We ran r²SCAN on Ir on Si's site in zinc-blende SiGe (space group F-43m) (an ordered alloy, charge -1) (remark: such values missed their lab check; metastable, as the same atoms form a lower defect; the ground state's spin is unsure; one k-point can split like atoms by about 0.3 eV; the frozen core may make Si's shifts 10 to 20% too large) and found that its mean initial-state Si 2p binding energy shift of 3 atoms at 3.8 Å from the defect centre, relative to the pristine crystal is -0.34 eV, its mean initial-state Si 2p binding energy shift of 6 atoms at 3.9 Å from the defect centre, relative to the pristine crystal is -0.25 eV and its mean initial-state Si 2p binding energy shift of 3 atoms at 4.1 Å from the defect centre, relative to the pristine crystal is -0.43 eV. When Al incorporated on the Si sublattice neighboring an interstitial F atom in 4H-carborundum (4H polytype, 0 charge state, Si site with 4 C neighbors at 1.88–1.89 Å) is calculated with r²SCAN (remark: such values missed their lab check), the Si 2p BE(defective) − BE(pristine), initial state only, single atom, higher-valued of 2 kinds of site at 3.2 Å from the defect centre is 0.01 eV, the initial-state C 1s core-level binding energy shift relative to the pristine crystal for an atom 3.2 Å from the defect center is 0.41 eV, the mean initial-state Si 2p binding energy shift of 2 atoms at 3.3 Å from the defect centre, relative to the pristine crystal is -0.07 eV, the mean initial-state C 1s binding energy shift of 2 atoms at 3.4 Å from the defect centre, relative to the pristine crystal is 0.15 eV and the initial-state Si 2p core-level binding energy shift relative to the pristine crystal for an atom 5.1 Å from the defect center is 0.21 eV.